Relaxed structures from a DFT study of N on Si's site at the C core of the basal 90° Shockley partial in SiC (P63mc)

They can include metastable forms and reference structures, such as a clean host or a free molecule. Learned potentials proposed many of the starting structures, and made any amorphous part.

The defect in the dipole's cell (C448NSi447, charge +1), relaxed in r2SCAN:
896
Lattice="19.5527 -20.1928 -1.5565 17.7566 20.1928 1.5522 0 0 12.3107" pbc="T T T"
C 8.883 -5.55 -0.053
N 8.916 -2.61 -0.081
C 17.583 -17.965 -0.014
Si 19.372 -17.342 -0.01
C 19.457 -15.449 -0.011
Si 15.94 -14.795 -0.011
Si 21.244 -14.823 -0.012
C 15.97 -12.904 -0.011
C 21.284 -12.921 -0.014
Si 14.205 -12.275 -0.011
Si 19.511 -12.287 -0.012
Si 24.853 -12.308 -0.02
C 14.202 -10.399 -0.012
C 19.519 -10.395 -0.012
C 24.865 -10.398 -0.014
Si 12.427 -9.792 -0.013
Si 17.74 -9.765 -0.011
Si 23.082 -9.755 -0.012
Si 28.433 -9.759 -0.016
C 12.405 -7.913 -0.019
C 17.716 -7.871 -0.011
C 23.074 -7.844 -0.01
C 28.443 -7.831 -0.009
Si 8.88 -7.389 -0.03
Si 14.165 -7.281 -0.013
Si 19.486 -7.24 -0.01
Si 24.857 -7.197 -0.008
Si 30.236 -7.204 -0.016
C 14.116 -5.4 -0.012
C 19.429 -5.35 -0.008
C 24.827 -5.286 -0.003
C 30.263 -5.288 -0.02
Si 10.598 -4.892 -0.022
Si 5.406 -4.82 -0.017
Si 15.864 -4.747 -0.008
Si 21.196 -4.706 -0.009
Si 32.084 -4.689 -0.011
Si 26.618 -4.618 0.031
C 10.366 -3.005 -0.022
C 5.486 -2.932 -0.015
C 15.749 -2.854 -0.002
C 21.078 -2.811 -0.011
C 32.168 -2.783 -0.016
Si 3.792 -2.236 0.013
Si 13.965 -2.247 0.005
Si 19.259 -2.198 -0.006
Si 24.639 -2.117 0.012
Si 30.378 -2.108 -0.028
C 13.792 -0.361 0.029
C 19.052 -0.312 -0.003
C 36.018 -0.304 -0.006
C 26.563 -2.684 0.092
C 4.066 -0.344 0.068
Si 12.025 0.25 0.096
Si 5.938 0.251 0.122
Si 27.171 0.536 0.371
C 8.15 -3.06 1.22
Si 9.409 0.211 1.172
Si 25.078 0.532 1.404
C 8.969 2.097 1.406
C 20.236 -17.981 1.532
C 22.122 -15.466 1.528
C 16.808 -15.432 1.527
Si 18.585 -14.808 1.527
Si 23.92 -14.85 1.521
C 13.326 -12.883 1.528
C 18.623 -12.912 1.527
C 23.954 -12.939 1.521
Si 16.856 -12.281 1.527
Si 22.178 -12.294 1.525
C 11.549 -10.413 1.527
C 16.857 -10.396 1.527
C 22.189 -10.394 1.527
C 27.54 -10.408 1.523
Si 9.772 -9.818 1.527
Si 15.082 -9.775 1.526
Si 20.406 -9.761 1.528
Si 25.76 -9.753 1.525
C 9.762 -7.954 1.517
C 15.056 -7.889 1.524
C 20.387 -7.861 1.529
C 25.761 -7.831 1.529
Si 11.52 -7.324 1.522
Si 16.819 -7.256 1.528
Si 22.165 -7.225 1.529
Si 27.549 -7.187 1.535
C 6.257 -5.466 1.516
C 11.489 -5.449 1.518
C 16.762 -5.369 1.529
C 22.114 -5.33 1.531
C 27.557 -5.268 1.547
Si 8.031 -4.918 1.451
Si 13.224 -4.786 1.522
Si 18.519 -4.725 1.53
Si 23.889 -4.676 1.534
Si 29.386 -4.655 1.533
C 2.897 -2.873 1.542
C 13.101 -2.895 1.511
C 18.399 -2.832 1.532
C 23.771 -2.782 1.536
C 29.457 -2.759 1.534
Si 6.408 -2.362 1.481
Si 11.321 -2.299 1.508
Si 16.597 -2.215 1.538
Si 21.934 -2.176 1.533
Si 33.123 -2.173 1.528
C 1.353 -0.317 1.55
C 21.69 -0.293 1.53
C 33.366 -0.281 1.501
Si 19.893 0.328 1.54
Si 35.167 0.336 1.524
Si 29.929 0.394 1.525
C 3.357 2.194 1.549
C 19.725 2.22 1.542
Si 5.181 2.8 1.542
Si 10.755 2.765 1.514
Si 16.159 2.825 1.546
Si 21.47 2.863 1.54
Si 31.86 2.893 1.544
C 5.251 4.698 1.534
C 10.69 4.663 1.53
C 16.07 4.714 1.542
C 21.396 4.748 1.545
C 31.922 4.78 1.543
Si 7.056 5.312 1.508
Si 12.473 5.321 1.539
Si 17.841 5.356 1.543
Si 28.427 5.455 1.549
C 7.078 7.231 1.526
C 12.445 7.229 1.541
C 17.799 7.251 1.544
C 23.119 7.28 1.548
C 28.426 7.321 1.543
Si 10.656 7.858 1.538
Si 16.015 7.872 1.544
Si 21.342 7.884 1.545
Si 26.651 7.91 1.549
C 10.659 9.774 1.542
C 16.009 9.766 1.544
C 21.329 9.763 1.543
C 26.643 9.772 1.54
Si 14.231 10.404 1.544
Si 19.558 10.394 1.544
Si 24.864 10.371 1.542
C 24.862 12.237 1.538
C 14.254 12.31 1.547
C 19.574 12.286 1.546
Si 16.043 12.93 1.547
Si 21.347 12.894 1.544
C 16.101 14.824 1.55
C 21.392 14.777 1.546
Si 27.662 -2.093 1.608
C 11.138 -0.415 1.577
C 16.39 -0.329 1.558
Si 3.158 0.303 1.565
Si 14.578 0.29 1.585
C 14.386 2.181 1.55
C 30.085 2.288 1.559
C 24.911 2.384 1.552
Si 26.664 2.989 1.603
C 26.666 4.845 1.574
Si 23.147 5.4 1.552
Si 17.896 15.449 1.55
C 18.015 17.346 1.555
Si 16.263 17.994 1.552
C 6.755 -0.53 1.739
C 28.158 -0.24 1.738
C 8.281 -0.543 2.429
Si 8.819 -2.363 2.858
Si 8.879 -7.352 3.049
C 8.875 -5.487 3.023
C 5.54 -2.948 3.047
Si 24.68 -2.121 3.045
C 24.408 -0.238 3.001
C 30.824 -0.249 3.015
Si 22.553 0.358 3.049
Si 7.942 2.723 2.968
C 7.956 4.642 3.024
C 17.579 -17.965 3.066
Si 19.369 -17.341 3.069
C 19.454 -15.448 3.067
Si 15.95 -14.781 3.067
Si 21.242 -14.822 3.065
C 15.976 -12.896 3.067
C 21.282 -12.921 3.064
Si 14.208 -12.277 3.068
Si 19.51 -12.287 3.066
Si 24.855 -12.31 3.057
C 14.204 -10.401 3.066
C 19.518 -10.395 3.067
C 24.866 -10.399 3.063
Si 12.429 -9.794 3.064
Si 17.739 -9.766 3.067
Si 23.083 -9.756 3.065
Si 28.433 -9.758 3.065
C 12.41 -7.92 3.057
C 17.714 -7.872 3.067
C 23.074 -7.845 3.068
C 28.443 -7.83 3.074
Si 14.166 -7.282 3.061
Si 19.485 -7.241 3.068
Si 24.857 -7.199 3.068
Si 30.236 -7.204 3.076
C 14.118 -5.401 3.058
C 19.427 -5.351 3.07
C 24.829 -5.289 3.069
C 30.265 -5.288 3.085
Si 5.416 -4.827 3.063
Si 10.611 -4.833 3.05
Si 15.862 -4.745 3.066
Si 21.194 -4.708 3.07
Si 32.091 -4.696 3.075
Si 26.621 -4.621 3.076
C 10.569 -2.936 3.056
C 15.741 -2.851 3.066
C 21.071 -2.816 3.07
C 32.188 -2.802 3.08
C 26.57 -2.688 3.079
Si 3.809 -2.252 3.068
Si 13.945 -2.248 3.07
Si 19.255 -2.199 3.072
Si 30.416 -2.112 3.071
C 3.984 -0.354 3.104
C 13.685 -0.365 3.132
C 19.042 -0.315 3.072
C 36.009 -0.302 3.075
Si 5.771 0.235 3.134
Si 0.51 0.321 3.093
Si 17.247 0.312 3.085
Si 32.568 0.36 3.053
C 6.074 2.126 3.06
C 11.662 2.119 3.081
C 17.071 2.204 3.082
C 22.354 2.245 3.081
C 32.713 2.255 3.077
C 27.528 2.376 3.149
Si 2.489 2.831 3.091
Si 13.456 2.786 3.088
Si 18.827 2.843 3.079
Si 24.071 2.927 3.102
Si 34.488 2.871 3.077
Si 29.278 2.997 3.094
C 13.378 4.682 3.08
C 18.741 4.73 3.081
C 24.031 4.799 3.101
C 29.301 4.85 3.083
Si 9.76 5.283 3.064
Si 15.16 5.337 3.082
Si 20.502 5.372 3.083
Si 25.783 5.441 3.108
Si 31.071 5.435 3.082
C 9.759 7.209 3.075
C 15.123 7.24 3.082
C 20.463 7.261 3.083
C 25.77 7.308 3.092
Si 7.979 7.866 3.069
Si 13.335 7.863 3.082
Si 18.684 7.878 3.083
Si 23.993 7.897 3.088
Si 29.311 7.915 3.083
C 13.333 9.768 3.083
C 18.673 9.765 3.083
C 23.982 9.764 3.082
Si 11.554 10.421 3.082
Si 16.9 10.4 3.083
Si 22.21 10.384 3.083
C 11.57 12.344 3.085
C 16.921 12.298 3.085
C 22.216 12.266 3.082
Si 18.701 12.917 3.085
Si 23.988 12.855 3.076
Si 13.369 12.952 3.085
C 18.758 14.807 3.088
C 13.416 14.852 3.086
Si 20.542 15.425 3.086
Si 15.226 15.468 3.088
C 15.336 17.366 3.089
Si 18.918 17.979 3.096
Si 11.811 0.222 3.182
Si 27.878 0.563 3.444
Si 8.346 0.209 4.275
C 8.065 -3.013 4.472
Si 29.973 0.539 4.473
C 8.799 2.077 4.494
C 20.236 -17.98 4.607
C 22.122 -15.466 4.603
C 16.806 -15.434 4.606
Si 23.92 -14.85 4.595
Si 18.584 -14.809 4.607
C 13.322 -12.888 4.607
C 18.622 -12.912 4.605
C 23.954 -12.94 4.596
Si 16.856 -12.28 4.607
Si 22.178 -12.295 4.602
C 11.548 -10.408 4.604
C 16.857 -10.395 4.606
C 22.19 -10.394 4.604
C 27.539 -10.41 4.6
Si 9.771 -9.812 4.601
Si 15.081 -9.773 4.605
Si 20.407 -9.76 4.605
Si 25.76 -9.753 4.603
C 9.762 -7.946 4.588
C 15.054 -7.887 4.603
C 20.388 -7.859 4.607
C 25.76 -7.83 4.608
Si 11.523 -7.324 4.59
Si 16.818 -7.254 4.605
Si 22.167 -7.222 4.607
Si 27.544 -7.178 4.613
C 6.259 -5.468 4.598
C 11.499 -5.457 4.581
C 16.759 -5.368 4.606
C 22.12 -5.325 4.608
C 27.534 -5.244 4.626
Si 8.018 -4.876 4.557
Si 13.24 -4.798 4.602
Si 18.517 -4.726 4.608
Si 23.9 -4.669 4.607
Si 29.34 -4.604 4.61
C 2.916 -2.868 4.616
C 13.17 -2.917 4.609
C 18.395 -2.833 4.609
C 23.804 -2.767 4.599
C 29.339 -2.63 4.606
Si 11.41 -2.363 4.625
Si 6.387 -2.303 4.599
Si 16.594 -2.217 4.611
Si 21.943 -2.174 4.603
Si 33.135 -2.174 4.611
C 1.371 -0.319 4.639
C 16.397 -0.331 4.62
C 21.69 -0.294 4.58
C 33.367 -0.282 4.607
Si 14.591 0.286 4.635
Si 19.89 0.327 4.601
Si 35.165 0.337 4.618
Si 25.119 0.385 4.6
C 3.373 2.185 4.632
C 14.396 2.179 4.62
C 19.719 2.219 4.617
C 24.958 2.283 4.633
C 30.143 2.39 4.622
Si 10.684 2.688 4.594
Si 5.204 2.781 4.622
Si 16.163 2.825 4.62
Si 21.463 2.863 4.617
Si 31.893 2.936 4.618
C 10.656 4.62 4.608
C 5.259 4.685 4.613
C 16.072 4.714 4.619
C 21.393 4.749 4.622
C 31.942 4.809 4.619
Si 7.064 5.296 4.586
Si 12.454 5.299 4.615
Si 17.842 5.356 4.62
Si 23.141 5.413 4.628
Si 28.427 5.445 4.632
C 7.081 7.222 4.604
C 12.437 7.216 4.618
C 17.8 7.251 4.621
C 23.114 7.287 4.626
C 28.426 7.315 4.624
Si 10.654 7.857 4.614
Si 16.016 7.872 4.62
Si 21.34 7.887 4.623
Si 26.651 7.909 4.628
C 10.659 9.773 4.619
C 16.009 9.766 4.622
C 21.327 9.764 4.622
C 26.642 9.77 4.619
Si 14.232 10.406 4.621
Si 19.558 10.395 4.622
Si 24.867 10.377 4.619
C 24.865 12.249 4.614
C 14.254 12.312 4.624
C 19.573 12.286 4.623
Si 16.043 12.931 4.624
Si 21.347 12.894 4.622
C 16.101 14.825 4.626
C 21.395 14.778 4.622
Si 17.897 15.451 4.628
C 18.014 17.349 4.634
Si 16.261 17.995 4.631
Si 27.379 -2.065 4.674
C 6.605 -0.408 4.672
Si 3.187 0.295 4.662
Si 26.67 2.97 4.676
C 26.663 4.832 4.65
C 11.021 -0.534 4.83
C 26.894 -0.233 4.799
C 9.482 -0.556 5.504
Si 8.975 -2.388 5.97
C 17.583 -17.965 6.141
Si 19.373 -17.342 6.145
C 19.457 -15.449 6.144
Si 15.94 -14.795 6.144
Si 21.244 -14.824 6.143
C 15.969 -12.903 6.144
C 21.284 -12.921 6.142
Si 14.205 -12.274 6.144
Si 19.511 -12.287 6.143
Si 24.853 -12.31 6.135
C 14.202 -10.398 6.143
C 19.518 -10.394 6.144
C 24.865 -10.399 6.141
Si 12.427 -9.79 6.143
Si 17.739 -9.764 6.144
Si 23.083 -9.755 6.143
Si 28.434 -9.759 6.139
C 12.405 -7.913 6.138
C 17.714 -7.87 6.145
C 23.074 -7.844 6.146
C 28.443 -7.831 6.147
Si 8.878 -7.355 6.124
Si 14.165 -7.281 6.144
Si 19.485 -7.24 6.146
Si 24.857 -7.198 6.147
Si 30.236 -7.204 6.139
C 8.884 -5.501 6.098
C 14.119 -5.402 6.147
C 19.427 -5.349 6.147
C 30.263 -5.288 6.135
Si 10.638 -4.888 6.136
Si 5.412 -4.818 6.136
Si 15.866 -4.747 6.148
Si 21.195 -4.706 6.146
Si 32.085 -4.689 6.145
C 10.649 -3.056 6.144
C 5.509 -2.931 6.136
C 21.074 -2.811 6.144
C 32.169 -2.783 6.14
Si 19.253 -2.199 6.149
Si 30.378 -2.108 6.127
C 24.232 -0.262 6.104
C 36.021 -0.304 6.15
C 30.647 -0.216 6.08
Si 22.488 0.349 6.129
Si 32.501 0.371 6.125
C 11.689 2.121 6.138
Si 7.953 2.723 6.082
C 7.961 4.642 6.123
Si 9.761 5.284 6.143
Si 7.979 7.864 6.146
C 24.827 -5.286 6.152
Si 26.618 -4.618 6.187
C 15.761 -2.856 6.155
C 26.562 -2.684 6.247
Si 13.981 -2.253 6.156
Si 3.806 -2.241 6.165
Si 24.639 -2.117 6.167
C 13.78 -0.366 6.18
C 4.066 -0.349 6.222
C 19.05 -0.314 6.151
Si 11.992 0.233 6.214
Si 0.508 0.321 6.167
Si 17.239 0.31 6.163
C 6.104 2.136 6.178
C 17.066 2.202 6.161
C 22.345 2.244 6.152
C 32.701 2.257 6.156
C 27.516 2.352 6.228
Si 2.488 2.832 6.165
Si 13.468 2.797 6.151
Si 18.826 2.84 6.158
Si 24.066 2.931 6.155
Si 29.27 2.946 6.176
Si 34.483 2.868 6.158
C 13.383 4.688 6.155
C 18.741 4.727 6.16
C 24.028 4.8 6.16
C 29.294 4.819 6.169
Si 15.162 5.34 6.156
Si 20.502 5.371 6.161
Si 25.783 5.439 6.182
Si 31.064 5.425 6.16
C 9.76 7.21 6.152
C 15.125 7.24 6.158
C 20.463 7.26 6.162
C 25.769 7.307 6.169
Si 13.336 7.862 6.156
Si 18.684 7.877 6.161
Si 23.994 7.899 6.165
Si 29.31 7.919 6.16
C 13.335 9.766 6.159
C 18.673 9.764 6.161
C 23.983 9.767 6.159
Si 11.557 10.416 6.159
Si 16.9 10.399 6.161
Si 22.211 10.386 6.16
C 11.577 12.333 6.163
C 16.922 12.298 6.163
C 22.217 12.266 6.159
Si 13.372 12.95 6.165
Si 18.702 12.918 6.163
Si 23.989 12.858 6.155
C 13.422 14.849 6.168
C 18.761 14.809 6.165
Si 20.547 15.427 6.164
Si 15.23 15.466 6.167
C 15.345 17.364 6.171
Si 18.93 17.978 6.172
Si 5.936 0.241 6.264
Si 27.171 0.536 6.527
Si 9.406 0.208 7.339
Si 8.027 -4.881 7.623
C 8.082 -3.029 7.558
Si 25.079 0.532 7.559
C 8.97 2.093 7.563
C 20.237 -17.981 7.687
C 22.122 -15.467 7.683
C 16.808 -15.432 7.682
Si 23.92 -14.85 7.675
Si 18.585 -14.808 7.682
C 13.325 -12.881 7.684
C 18.623 -12.911 7.682
C 23.954 -12.94 7.675
Si 16.855 -12.28 7.682
Si 22.178 -12.295 7.68
C 11.547 -10.407 7.683
C 16.857 -10.395 7.682
C 22.189 -10.394 7.682
C 27.54 -10.409 7.678
Si 9.77 -9.808 7.682
Si 15.081 -9.774 7.683
Si 20.406 -9.761 7.683
Si 25.76 -9.753 7.68
C 9.759 -7.938 7.672
C 15.055 -7.888 7.683
C 20.387 -7.861 7.684
C 25.761 -7.832 7.685
Si 11.523 -7.324 7.683
Si 16.818 -7.255 7.685
Si 22.164 -7.225 7.684
Si 27.549 -7.187 7.69
C 6.259 -5.46 7.675
C 11.499 -5.459 7.688
C 16.76 -5.367 7.689
C 22.113 -5.33 7.686
C 27.557 -5.268 7.702
Si 13.233 -4.785 7.685
Si 18.518 -4.725 7.688
Si 23.888 -4.676 7.689
Si 29.386 -4.655 7.688
C 2.922 -2.873 7.708
C 13.154 -2.893 7.698
C 18.396 -2.832 7.693
C 23.77 -2.782 7.691
C 29.457 -2.759 7.689
Si 6.384 -2.363 7.686
Si 11.389 -2.307 7.671
Si 16.593 -2.217 7.701
Si 21.932 -2.176 7.688
Si 33.124 -2.173 7.682
C 11.151 -0.421 7.736
C 1.358 -0.319 7.706
C 16.388 -0.331 7.713
C 21.689 -0.294 7.685
C 33.367 -0.281 7.656
Si 3.161 0.298 7.721
Si 14.576 0.286 7.731
Si 19.891 0.327 7.694
Si 35.168 0.336 7.679
Si 29.929 0.394 7.68
C 3.361 2.19 7.706
C 14.382 2.177 7.704
C 19.724 2.219 7.696
C 30.085 2.288 7.714
C 24.911 2.384 7.707
Si 5.185 2.794 7.695
Si 10.753 2.76 7.666
Si 16.157 2.823 7.7
Si 21.47 2.863 7.695
Si 31.86 2.894 7.699
C 5.253 4.694 7.69
C 10.69 4.659 7.686
C 16.068 4.712 7.697
C 21.396 4.748 7.701
C 26.666 4.845 7.73
C 31.922 4.78 7.699
Si 7.058 5.307 7.661
Si 12.473 5.319 7.693
Si 17.84 5.356 7.698
Si 23.147 5.401 7.707
Si 28.427 5.457 7.704
C 7.079 7.227 7.682
C 12.445 7.227 7.696
C 17.799 7.25 7.699
C 23.118 7.28 7.704
C 28.426 7.323 7.699
Si 10.656 7.856 7.692
Si 16.015 7.871 7.698
Si 21.342 7.885 7.701
Si 26.651 7.913 7.705
C 10.659 9.773 7.697
C 16.009 9.765 7.7
C 21.329 9.763 7.699
C 26.643 9.776 7.696
Si 14.231 10.404 7.699
Si 19.559 10.395 7.7
Si 24.866 10.379 7.697
C 24.864 12.248 7.693
C 14.255 12.31 7.703
C 19.574 12.286 7.701
Si 16.044 12.93 7.703
Si 21.348 12.895 7.699
C 16.104 14.825 7.706
C 21.395 14.778 7.7
Si 17.901 15.449 7.706
C 18.026 17.346 7.713
Si 16.27 17.994 7.709
Si 27.662 -2.093 7.763
Si 26.664 2.989 7.758
C 6.742 -0.526 7.901
C 28.158 -0.24 7.893
C 8.261 -0.522 8.6
Si 8.813 -2.344 9.125
Si 7.943 2.72 9.117
C 17.578 -17.964 9.221
Si 19.369 -17.341 9.224
C 19.454 -15.448 9.221
Si 15.95 -14.781 9.222
Si 21.242 -14.822 9.22
C 15.976 -12.896 9.222
C 21.282 -12.92 9.219
Si 14.208 -12.277 9.224
Si 19.51 -12.287 9.221
Si 24.855 -12.31 9.212
C 14.204 -10.401 9.223
C 19.518 -10.395 9.222
C 24.866 -10.399 9.219
Si 12.429 -9.794 9.221
Si 17.739 -9.766 9.222
Si 23.083 -9.755 9.221
Si 28.433 -9.758 9.22
C 12.41 -7.92 9.219
C 17.714 -7.872 9.223
C 23.074 -7.845 9.223
C 28.443 -7.83 9.229
Si 8.877 -7.341 9.208
Si 14.166 -7.28 9.222
Si 19.485 -7.241 9.224
Si 24.857 -7.199 9.223
Si 30.236 -7.204 9.231
C 8.87 -5.467 9.192
C 14.116 -5.396 9.227
C 19.427 -5.351 9.226
C 24.829 -5.289 9.224
C 30.265 -5.288 9.24
Si 5.425 -4.824 9.23
Si 10.61 -4.83 9.205
Si 15.862 -4.745 9.23
Si 21.194 -4.708 9.225
Si 32.091 -4.696 9.23
Si 26.621 -4.621 9.231
C 10.565 -2.922 9.206
C 15.739 -2.851 9.244
C 21.071 -2.816 9.226
C 32.188 -2.802 9.234
C 26.57 -2.688 9.234
Si 19.255 -2.199 9.23
Si 24.68 -2.121 9.2
Si 30.416 -2.112 9.226
C 19.042 -0.315 9.227
C 36.01 -0.302 9.23
C 24.408 -0.238 9.156
C 30.824 -0.249 9.17
Si 0.511 0.321 9.248
Si 17.247 0.312 9.24
Si 22.553 0.358 9.204
Si 32.568 0.36 9.207
C 6.077 2.124 9.222
C 11.664 2.116 9.243
C 17.07 2.205 9.236
C 22.354 2.245 9.236
C 32.713 2.255 9.232
Si 2.49 2.83 9.246
Si 13.463 2.787 9.245
Si 18.827 2.844 9.233
Si 34.488 2.871 9.231
Si 29.278 2.998 9.249
C 7.96 4.638 9.183
C 13.378 4.682 9.235
C 18.741 4.73 9.236
C 29.301 4.851 9.238
Si 9.763 5.283 9.219
Si 15.161 5.338 9.237
Si 20.502 5.372 9.238
Si 31.071 5.436 9.237
C 9.76 7.208 9.23
C 15.123 7.24 9.237
C 20.463 7.261 9.239
C 25.769 7.309 9.247
Si 7.979 7.865 9.224
Si 13.335 7.864 9.236
Si 18.684 7.878 9.238
Si 23.994 7.9 9.242
Si 29.31 7.918 9.238
C 13.334 9.768 9.238
C 18.674 9.765 9.238
C 23.983 9.768 9.237
Si 11.555 10.421 9.237
Si 16.901 10.4 9.238
Si 22.211 10.387 9.238
C 11.571 12.344 9.241
C 16.923 12.298 9.241
C 22.218 12.268 9.238
Si 18.703 12.918 9.241
Si 23.989 12.863 9.231
Si 13.369 12.952 9.24
C 18.764 14.809 9.245
C 13.417 14.852 9.241
Si 20.55 15.425 9.244
Si 15.228 15.468 9.243
C 15.338 17.366 9.244
C 5.566 -2.944 9.265
Si 3.822 -2.254 9.254
Si 13.945 -2.247 9.251
C 3.984 -0.356 9.268
C 13.701 -0.364 9.293
Si 5.763 0.234 9.295
Si 11.858 0.224 9.3
C 27.528 2.376 9.304
Si 24.071 2.927 9.257
C 24.031 4.799 9.257
Si 25.783 5.442 9.263
Si 18.932 17.977 9.256
Si 27.878 0.563 9.599
Si 8.299 0.223 10.372
Si 29.973 0.539 10.628
C 9.762 -7.953 10.74
Si 11.519 -7.323 10.749
C 11.487 -5.446 10.745
C 21.69 -0.294 10.735
C 8.803 2.087 10.669
Si 7.064 5.297 10.743
C 20.235 -17.979 10.761
Si 22.039 -17.358 10.764
C 22.121 -15.464 10.757
C 16.806 -15.434 10.761
Si 18.584 -14.809 10.762
Si 23.919 -14.848 10.751
C 13.323 -12.889 10.762
C 18.623 -12.912 10.761
C 23.954 -12.938 10.751
Si 16.856 -12.28 10.762
Si 22.178 -12.294 10.757
C 11.549 -10.411 10.759
C 16.857 -10.396 10.762
C 22.19 -10.394 10.759
C 27.539 -10.409 10.755
Si 9.772 -9.817 10.753
Si 15.082 -9.774 10.76
Si 20.407 -9.76 10.761
Si 25.76 -9.752 10.758
C 15.056 -7.887 10.76
C 20.389 -7.859 10.762
C 25.76 -7.829 10.763
Si 16.819 -7.255 10.762
Si 22.167 -7.222 10.762
Si 27.544 -7.177 10.768
C 6.266 -5.464 10.763
C 16.762 -5.369 10.765
C 22.121 -5.325 10.763
C 27.534 -5.244 10.781
Si 8.03 -4.882 10.752
Si 13.224 -4.793 10.766
Si 18.519 -4.726 10.765
Si 23.9 -4.669 10.762
Si 29.34 -4.604 10.765
C 2.905 -2.867 10.779
C 13.097 -2.898 10.797
C 18.398 -2.833 10.768
C 23.805 -2.767 10.754
C 29.339 -2.63 10.761
Si 11.311 -2.364 10.794
Si 6.43 -2.295 10.828
Si 16.599 -2.215 10.774
Si 21.945 -2.173 10.758
Si 33.133 -2.174 10.765
Si 27.379 -2.065 10.829
C 6.61 -0.404 10.847
C 1.369 -0.318 10.796
C 16.402 -0.329 10.778
C 33.367 -0.282 10.762
Si 3.184 0.298 10.822
Si 14.602 0.294 10.795
Si 19.891 0.327 10.756
Si 35.164 0.337 10.772
Si 25.118 0.385 10.755
C 3.373 2.188 10.788
C 14.401 2.184 10.778
C 19.72 2.219 10.771
C 24.958 2.283 10.788
C 30.143 2.39 10.777
Si 10.699 2.699 10.758
Si 5.203 2.784 10.781
Si 16.167 2.828 10.775
Si 21.463 2.863 10.772
Si 31.893 2.936 10.773
Si 26.67 2.97 10.831
C 10.66 4.622 10.766
C 5.259 4.687 10.768
C 16.074 4.716 10.775
C 21.393 4.749 10.777
C 26.663 4.832 10.805
C 31.942 4.809 10.774
Si 12.459 5.302 10.772
Si 17.844 5.358 10.775
Si 23.141 5.413 10.783
Si 28.427 5.445 10.787
C 7.081 7.222 10.759
C 12.438 7.218 10.773
C 17.801 7.252 10.776
C 23.114 7.288 10.78
C 28.426 7.315 10.779
Si 10.654 7.858 10.77
Si 16.016 7.873 10.775
Si 21.34 7.888 10.778
Si 26.651 7.91 10.782
C 10.659 9.774 10.774
C 16.009 9.767 10.776
C 21.328 9.766 10.777
C 26.642 9.771 10.772
Si 14.232 10.406 10.776
Si 19.558 10.396 10.777
Si 24.868 10.38 10.774
C 14.254 12.313 10.779
C 19.575 12.287 10.779
C 24.866 12.253 10.771
Si 16.044 12.931 10.779
Si 21.35 12.896 10.778
C 16.102 14.826 10.782
C 21.401 14.781 10.782
Si 17.898 15.451 10.783
C 18.016 17.349 10.788
Si 16.262 17.995 10.785
C 8.163 -2.986 10.901
C 11.01 -0.461 10.999
C 26.894 -0.233 10.954
C 9.641 -0.272 11.508
C 30.646 -0.216 12.235
C 24.232 -0.262 12.259
Si 0.504 0.323 12.322
Si 17.242 0.313 12.321
Si 22.489 0.349 12.284
Si 32.501 0.371 12.28
C 6.102 2.143 12.336
C 11.704 2.13 12.3
C 17.069 2.205 12.317
C 22.345 2.244 12.307
C 32.701 2.256 12.311
Si 7.948 2.732 12.252
Si 13.478 2.807 12.31
Si 18.828 2.841 12.314
Si 24.066 2.931 12.31
Si 29.27 2.945 12.331
Si 34.483 2.868 12.313
C 7.96 4.648 12.28
C 13.387 4.694 12.311
C 18.742 4.729 12.315
C 24.028 4.8 12.315
C 29.294 4.819 12.324
Si 9.761 5.288 12.3
Si 15.166 5.344 12.312
Si 20.502 5.371 12.316
Si 25.783 5.439 12.337
Si 31.064 5.424 12.315
C 9.76 7.212 12.307
C 15.126 7.243 12.314
C 20.464 7.26 12.317
C 25.769 7.307 12.323
Si 7.978 7.866 12.301
Si 13.337 7.863 12.312
Si 18.685 7.878 12.316
Si 23.993 7.897 12.319
Si 29.311 7.917 12.316
C 13.335 9.767 12.314
C 18.673 9.765 12.316
C 23.983 9.765 12.313
Si 11.557 10.417 12.314
Si 16.9 10.4 12.316
Si 22.211 10.386 12.315
C 11.576 12.333 12.318
C 16.921 12.298 12.318
C 22.219 12.268 12.316
Si 13.371 12.95 12.32
Si 18.702 12.918 12.318
Si 23.992 12.858 12.313
C 13.422 14.849 12.323
C 18.76 14.809 12.321
Si 20.544 15.428 12.321
Si 15.229 15.467 12.322
C 15.343 17.365 12.324
Si 18.923 17.979 12.329
C 27.516 2.352 12.383
